We ran DFT (LDA) on CrFe4 [C2/m] and found that its density of states within about 0.2 eV of the Fermi energy is 0.966 states/eV per atom, its electron spin polarization in an energy window around EF is 27.05 % and its largest local magnetic moment (spin contribution) is 2.095 μ_B.
When ZnSnO2 [Imma] (pressurized to 4 GPa) is calculated with HSE06@PBE, the computed Eg^dir is 2.140 eV.
When a sheet of Mo2Se3S is calculated with GFN1-xTB (tight binding) (remark: without LO-TO splitting), the maximum zone-center phonon frequency (no LO-TO splitting) is 356 cm-1.
We ran rSCAN on Pt6TiSi2 [P-6] (-3% biaxial strain in the (0001) plane) and found that its volume is 14.8 Å^3/atom.
We ran DFT-PBE on ZrCrN2 [P4/mmm] (+1.5% (001) biaxial strain) and found that its volume is 11.2 Å^3/atom.
When rock-salt copper monoiodide is calculated with DFT (LDA) (remark: doubtful), the density of states within about 0.2 eV of the Fermi energy is 0.294 states/eV per atom.
When InAl5Sb6 [C222] (+3.6% uniaxial strain along [100]) is calculated with PET-OMat-S (machine-learned potential), the E_strain is 6.013 meV atom⁻¹ and the σ (uniaxial, tension positive) is 1.769 GPa.
We ran DFT-r2SCAN on IrCu2Al3 [Fmm2] (pressurized to 1.5 GPa) and found that its volume is 13.6 Å^3/atom.